Calculated properties

Q: What does r²SCAN give for an O atom (bonded to 1 In, 1 Ga and 2 Zn; 3.72 Å from the defect) at an O vacancy with one H 2.7 Å away (charge -1; as H on metal; the missing O was bonded to 2 In and 2 Zn; the metals nearest to the vacant site are In at 1.7 Å, Zn at 1.9 Å, In at 2.0 Å, Zn at 2.7 Å and Ga at 3.6 Å) in amorphous mixed oxide of indium, gallium and zinc in the atomic proportions 5:1:6 (remark: such values missed their lab check; a learned potential made the glass; it may ionize in a larger cell; metals trap two of the electrons, and in HSE06 such forms are almost never as stable as charge +1)?
A: The oxygen-17 quadrupolar coupling C_Q is -3.12 MHz and the electric-field-gradient (EFG) asymmetry η is 0.21.

Task: estimate the ωB97M-V/C-PCM//B3LYP-D4 result for the combined attack of HF and H3O⁺ on an InF2(H2O)-OIn(OH)2(H2O) cluster representing In2O3 with In–O bond rupture in aqueous medium (microsolvated by 3 additional H2O, c(preassociated etchant) = 1 mol/L, entering ligand first adds to the metal center) (remark: this method missed its lab check; the change with temperature is unreliable; the metal has fewer neighbors than in many solids, so may react far more easily than its film; the metal may hold too few waters; ωB97M-V's barriers on metals are below measured ones; forms with a further bridge, which can be much lower, were left out).
Answer: log10 of the pseudo-first-order Eyring rate constant per bond in s⁻¹ at 80 °C and 1 mol/L preassociated etchant 6.9